DFT results

Formula, Space group, Functional, Magnetic moment per atom [Bohr magnetons per atom]
Sb3AsTe6, P2_1/m, r²SCAN+rVV10, 0.00